| Compound | System | Method | Wiberg bond order, Ce–carboxyl O (minimum) | Largest Wiberg index of the Ce–O bonds to carboxyl donor atoms | Minimum cerium–water Wiberg bond index | max Wiberg BO for Ce–aqua bonds |
|---|---|---|---|---|---|---|
| aqueous [Ce(C7H5O2)(H2O)7]²⁺ | capped square antiprismatic, doublet, ligand bound by 2 carboxyl O; ligand, in any protonation state: benzoate | ωB97M-V/SMD//B3LYP-D4 with no outer waters | 0.32 | 0.34 | 0.28 | 0.30 |